Formula & Space group & Theory & net spin moment [Bohr magnetons per atom] \\
\hline
trigonal Ag2TlCsSe2 & P-3m1 & r²SCAN+rVV10 & 0.0 \\
cubic PtRuMg2 & Fm-3m & r2SCAN & 0.0 \\
orthorhombic NbCsTeO6 & Imma & r2SCAN & 0.0 \\
tetragonal MgTl2SiTe4 & I-42m & HSEsol & 0.0 \\